monoclinic ordered Sr0.5Ca0.5O2 (space group No. 13); BLYP+D3(BJ); incompressibility: 83 GPa
monoclinic BiPTe2I2 (space group No. 6); rVV10; incompressibility: 23 GPa
cubic FeMoV2 (space group No. 225); SevenNet-0 (machine-learned potential); incompressibility: 184 GPa
V2CuC (space group R-3m); PET-OMat-S (machine-learned potential); incompressibility: 158 GPa
monoclinic Ge2PtS6 (space group No. 12); r2SCAN+rVV10; incompressibility: 43 GPa
chalcopyrite copper gallium selenide, at 2 GPa; PBEsol; incompressibility: 80 GPa; vs expt.: CuGaSe2 (chalcopyrite, I-42d) at ambient pressure: bulk modulus 71 GPa
Ca2PdAgP2 (space group P-6m2); MACE-MPA-0 (machine-learned potential); incompressibility: 69 GPa
orthorhombic PdRb2TeSe (space group No. 44); PET-OMat-S (machine-learned potential); incompressibility: 23 GPa
orthorhombic ordered Sc0.625In0.375N (space group No. 47); PET-OMAD-S (machine-learned potential); incompressibility: 189 GPa
tetragonal Sc3PTe2 (space group No. 139); HSE06; incompressibility: 65 GPa
trigonal Zn3Cd2MgTe6 (space group No. 156); PBEsol; incompressibility: 44 GPa
tetragonal Rh4ZrMg3 (space group No. 123); MACE-MPA-0 (machine-learned potential); incompressibility: 130 GPa